First-principles data

crystal	case	method	d(Cu–O) of the new bond in the first product [Å]	Mayer's bond order for the new copper-oxygen bond in the first-listed product	Hirshfeld stockholder charge on the first product's copper atom [e]	length of the new hydrogen–oxygen bond in the second reaction product [Å]	BO_Mayer(H–O) of the new bond in product 2
gas-phase protolysis Cu(acac)2 + H2O2 → Cu(acac)(OOH) + Hacac	Hacac: acetylacetone (enol), acac: acetylacetonate	ωB97X-D3(BJ)	1.85	1.06	0.61	1.01	0.86